Formula & Symmetry & System & Method & Remark & Result \\
\hline
CaHSBr & P63mc & (11-20) surface, 10.8 Å film & HSE06 hybrid DFT & - & film thickness t from the outermost nuclear positions 9.020 Å; shortest interatomic distance d$_{min}$ 1.342 Å \\
pyrite-type PdN$_{2}$ (110) surface & - & 6.9 Å film & DFT (PBEsol) & doubtful: a label or description may not fit the structure that was computed & film thickness t from the outermost nuclear positions 10.72 Å \\
Ca3MgIn4 & P4/mmm & (110) surface, 7.9 Å film & r2SCAN meta-GGA & doubtful: the cell's symmetry or starting geometry may have kept it from a lower structure & film thickness t from the outermost nuclear positions 5.616 Å \\
Cs5HBr4 & I4/mmm & (001) surface, 17.6 Å film & HSE06 hybrid DFT & - & film thickness t from the outermost nuclear positions 14.28 Å; shortest interatomic distance d$_{min}$ 3.369 Å \\
Cs$_{2}$SiH$_{6}$ (11$\bar{2}$0) surface & P$\bar{3}$m1, No. 164 & 5.7 Å film & HSE06 hybrid DFT & - & film thickness t from the outermost nuclear positions 4.544 Å; shortest interatomic distance d$_{min}$ 1.556 Å \\
hexagonal YH$_{3}$O$_{3}$ (0001) surface & P6$_{3}$/m, No. 176 & 8.7 Å film & HSE06 hybrid DFT & - & film thickness t from the outermost nuclear positions 8.538 Å; shortest interatomic distance d$_{min}$ 0.959 Å \\
Ca$_{2}$LaTaO$_{6}$ (010) surface & C2/m, No. 12 & 8.8 Å film & HSE06 hybrid DFT & doubtful: the cells may differ in a second way, such as a distortion that only some of them made, so their differences needn't come from the stated change & film thickness t from the outermost nuclear positions 8.343 Å; shortest interatomic distance d$_{min}$ 1.848 Å \\
CoCr$_{2}$Se$_{4}$ (001) surface & C2/m, No. 12 & 10.9 Å film & DFT (PBEsol) & - & film thickness t from the outermost nuclear positions 9.671 Å \\
AgH$_{3}$NBr (010) surface & P2$_{1}$/m, No. 11 & 5.9 Å film & HSE06 hybrid DFT & - & film thickness t from the outermost nuclear positions 4.906 Å; shortest interatomic distance d$_{min}$ 1.012 Å \\
K$_{2}$MgCoH$_{6}$ (11$\bar{2}$0) surface & P$\bar{3}$m1, No. 164 & 11.5 Å film & r2SCAN meta-GGA & - & film thickness t from the outermost nuclear positions 10.55 Å; shortest interatomic distance d$_{min}$ 1.550 Å \\
wurtzite CuH (11$\bar{2}$0) surface & - & 7.1 Å film & DFT (PBEsol) & - & film thickness t from the outermost nuclear positions 6.013 Å; shortest interatomic distance d$_{min}$ 1.661 Å \\
KCuH$_{2}$ (110) surface & C2/m, No. 12 & 8.3 Å film & DFT (PBEsol) & - & film thickness t from the outermost nuclear positions 7.997 Å; shortest interatomic distance d$_{min}$ 1.535 Å \\
Ag2H2F5 & Immm & (010) surface, 9.6 Å film & r2SCAN meta-GGA & - & film thickness t from the outermost nuclear positions 7.898 Å; shortest interatomic distance d$_{min}$ 0.968 Å \\
NaSr$_{3}$Sb$_{2}$H (100) surface & Immm, No. 71 & 9.4 Å film & r2SCAN meta-GGA & - & film thickness t from the outermost nuclear positions 8.502 Å; shortest interatomic distance d$_{min}$ 2.194 Å \\
CaAlSiH & P3m1 & (11-20) surface, 10.3 Å film & HSE06 hybrid DFT & - & film thickness t from the outermost nuclear positions 10.35 Å; shortest interatomic distance d$_{min}$ 1.659 Å \\
AlTiSiN (10$\bar{1}$0) surface & P6$_{3}$mc, No. 186 & 12.3 Å film & r2SCAN meta-GGA & - & film thickness t from the outermost nuclear positions 12.92 Å \\